DFT results

Re diffusion along the Σ9 (221)[1-10] symmetric tilt grain boundary in fcc Ir by RPBE (remark: the same calculation in r2SCAN missed its lab check; not relaxed in its magnetic state) → segregation energy referenced to the solute's lowest-energy site in bulk Ir (negative values favor segregation) -0.13 eV